Ca2AuP (Fm-3m)
functional: r2SCAN meta-GGA
shear elastic modulus: 33.5 GPa
Young's modulus: 84.5 GPa
ν: 0.26
ρ: 5.66 g/cm3
hydrostatic bulk modulus: 59.1 GPa
A^U: 1.1

Sc5Mg3 (P4/mmm)
functional: r2SCAN meta-GGA
shear elastic modulus: 29.6 GPa
Young's modulus: 74.5 GPa
ν: 0.26
ρ: 2.58 g/cm3
hydrostatic bulk modulus: 51.4 GPa
A^U: 3.9